Simulation summary

- InGaZnO4 in the amorphous state, Zn atom (bonded to 3 O and 1 H; to 4 O without the defect; 1.88 Å from the defect) at an O vacancy holding one H (charge +1; as H on metal; the missing O was bonded to 1 In and 3 Zn; nearest metals Zn at 1.9 Å, Zn at 2.0 Å, In at 2.0 Å, Zn at 2.8 Å and Zn at 3.3 Å): r²SCAN (remark: not checked against measurements; a learned potential made the glass; includes a lasting rearrangement of the glass; without the cell's charged background, about 0.2 eV higher per unit of positive charge; with the core hole its sign may differ) initial-state zinc 1s core-electron binding energy minus its mean value in the film without defects 0.60 eV, initial-state Zn 1s core-level binding energy shift relative to the same atom in the defect-free structure 0.56 eV